Computed values

SrVO3/t-PbZr0.5Ti0.5O3 (P4mm)/SrVO3 (001) junction with VO2-terminated electrodes at zero bias (short circuit), 17 cation planes thick, ending in PbO, ordered alloy, cubic perovskite SrVO3 strained to fit the film, abrupt single-domain model / PBEsol with a finer k-mesh on r2SCAN+rVV10 geometries (remark: the same calculation in HSE06 missed its lab check; sensitive to spin; a band edge is near the Fermi level in r2SCAN+rVV10, so carriers may spill into the film) / electron barrier (interface that the polarization points away from): 1.07 eV / electron barrier (interface that the polarization points toward): -0.01 eV / hole barrier (interface that the polarization points away from): 1.33 eV / hole barrier (interface that the polarization points toward): 2.42 eV
shorted MIM capacitor with a wurtzite AlN(0001) dielectric and Pt(111) electrodes, 8 cation planes thick, fcc Pt strained to fit the film, abrupt single-domain model / HSE06 band edges on the r2SCAN+rVV10 line-up (remark: this method missed its lab check; an electrode reconstructed) / electron barrier (interface that the polarization points away from): 3.57 eV / electron barrier (interface that the polarization points toward): 3.56 eV / hole barrier (interface that the polarization points away from): 2.09 eV / hole barrier (interface that the polarization points toward): 2.10 eV
shorted MIM capacitor with a wurtzite Al0.67Sc0.33N(0001) dielectric and Al(111) electrodes, 8 cation planes thick, ordered alloy with zigzag chains of the rarer cation, fcc Al strained to fit the film, abrupt single-domain model, with 1/3 F added for each outermost cation at its top interface, polarized toward the top interface / PBEsol on r2SCAN+rVV10 geometries (remark: the same calculation in HSE06 missed its lab check; an electrode reconstructed) / electron barrier (interface that the polarization points away from): 0.55 eV / electron barrier (interface that the polarization points toward): 0.46 eV / hole barrier (interface that the polarization points away from): 2.17 eV / hole barrier (interface that the polarization points toward): 2.25 eV
a shorted capacitor of tetragonal (P4mm) PbTiO3 (001) between Ir-ended IrAl(001) electrodes, 16 cation planes thick, ending in TiO2 below and PbO above, CsCl-type IrAl strained to fit the film, abrupt single-domain model, polarized toward the top interface / PBEsol on r2SCAN+rVV10 geometries (remark: the same calculation in HSE06 missed its lab check; the electrode is strained by up to 8.3%) / electron barrier (interface that the polarization points away from): 0.62 eV / electron barrier (interface that the polarization points toward): 0.59 eV / hole barrier (interface that the polarization points away from): 1.08 eV / hole barrier (interface that the polarization points toward): 1.11 eV
tetragonal (P4mm) PbTiO3(001) sandwiched between short-circuited Cr(001) electrodes, 17 cation planes thick, ending in TiO2, bcc Cr strained to fit the film, abrupt single-domain model / PBEsol with a finer k-mesh on r2SCAN+rVV10 geometries (remark: the same calculation in HSE06 missed its lab check; carriers spilled into the film in r2SCAN+rVV10, so barriers and fields reflect a pinned band edge, not the interface) / electron barrier (interface that the polarization points away from): 0.25 eV / electron barrier (interface that the polarization points toward): -0.26 eV / hole barrier (interface that the polarization points away from): 1.40 eV / hole barrier (interface that the polarization points toward): 1.91 eV
tetragonal (P4mm) PbTiO3(001) sandwiched between short-circuited Cu(001) electrodes, 17 cation planes thick, ending in PbO, fcc Cu strained to fit the film, abrupt single-domain model / LDA on r2SCAN+rVV10 geometries (remark: the same calculation in HSE06 missed its lab check; the electrode is strained by up to 8.7%; a band edge is near the Fermi level in r2SCAN+rVV10, so carriers may spill into the film) / electron barrier (interface that the polarization points away from): 1.11 eV / electron barrier (interface that the polarization points toward): 0.06 eV / hole barrier (interface that the polarization points away from): 0.49 eV / hole barrier (interface that the polarization points toward): 1.54 eV
a shorted capacitor of wurtzite Al0.67Sc0.33N (0001) between Ti-ended TiN(111) electrodes, 8 cation planes thick, ordered alloy with zigzag chains of the rarer cation, at -1% biaxial strain, rock-salt TiN strained to fit the film, abrupt single-domain model / PBEsol with a finer k-mesh on r2SCAN+rVV10 geometries (remark: the same calculation in HSE06 missed its lab check; the electrode is strained by up to 6.5%) / electron barrier (interface that the polarization points away from): 0.64 eV / electron barrier (interface that the polarization points toward): 1.66 eV / hole barrier (interface that the polarization points away from): 2.39 eV / hole barrier (interface that the polarization points toward): 1.37 eV
tetragonal (P4mm) KNbO3(001) sandwiched between short-circuited V(001) electrodes, 17 cation planes thick, ending in NbO2, bcc V strained to fit the film, abrupt single-domain model / LDA on r2SCAN+rVV10 geometries (remark: the same calculation in HSE06 missed its lab check; the electrode is strained by up to 5.8%; sensitive to spin; carriers spilled into the film in r2SCAN+rVV10, so barriers and fields reflect a pinned band edge, not the interface) / electron barrier (interface that the polarization points away from): 0.33 eV / electron barrier (interface that the polarization points toward): -0.35 eV / hole barrier (interface that the polarization points away from): 1.19 eV / hole barrier (interface that the polarization points toward): 1.87 eV
wurtzite-type Zn0.67Mg0.33O(0001) capacitor with Ti-terminated TiN(111) electrodes at zero bias, 8 cation planes thick, ordered alloy with zigzag chains of the rarer cation, rock-salt TiN strained to fit the film, single domain / r2SCAN+rVV10 (remark: the same calculation in HSE06 missed its lab check; the electrode is strained by up to 6.1%; an interface reacted; carriers spilled into the film in r2SCAN+rVV10, so barriers and fields reflect a pinned band edge, not the interface) / electron barrier (interface that the polarization points away from): -1.21 eV / electron barrier (interface that the polarization points toward): 0.40 eV / hole barrier (interface that the polarization points away from): 3.33 eV / hole barrier (interface that the polarization points toward): 1.72 eV
SrRuO3/t-BaTiO3 (P4mm)/SrRuO3 (001) junction with RuO2-terminated electrodes at zero bias (short circuit), 25 cation planes thick, ending in BaO, cubic perovskite SrRuO3 strained to fit the film, abrupt single-domain model / LDA on r2SCAN+rVV10 geometries (remark: the same calculation in HSE06 missed its lab check; sensitive to spin; a band edge is near the Fermi level in r2SCAN+rVV10, so carriers may spill into the film) / electron barrier (interface that the polarization points away from): 0.79 eV / electron barrier (interface that the polarization points toward): -0.02 eV / hole barrier (interface that the polarization points away from): 0.97 eV / hole barrier (interface that the polarization points toward): 1.78 eV
short-circuited W(110)/Hf0.5Zr0.5O2(001)/W(110) capacitor with a polar Pca2_1 film, 8 cation planes thick, ordered alloy, bcc W strained to fit the film, abrupt single-domain model, polarization counted from cubic fluorite, with 1/6 O removed for each outermost cation at its top interface, polarized away from the top interface / PBEsol with a finer k-mesh on r2SCAN+rVV10 geometries (remark: the same calculation in HSE06 missed its lab check) / electron barrier (interface that the polarization points away from): 1.34 eV / electron barrier (interface that the polarization points toward): 1.63 eV / hole barrier (interface that the polarization points away from): 2.71 eV / hole barrier (interface that the polarization points toward): 2.42 eV
shorted MIM capacitor with a wurtzite Al0.67Sc0.33N(0001) dielectric and Mo(110) electrodes, 8 cation planes thick, ordered alloy with zigzag chains of the rarer cation, bcc Mo strained to fit the film, abrupt single-domain model / PBEsol with a finer k-mesh on r2SCAN+rVV10 geometries (remark: the same calculation in HSE06 missed its lab check) / electron barrier (interface that the polarization points away from): 0.83 eV / electron barrier (interface that the polarization points toward): 1.16 eV / hole barrier (interface that the polarization points away from): 2.03 eV / hole barrier (interface that the polarization points toward): 1.70 eV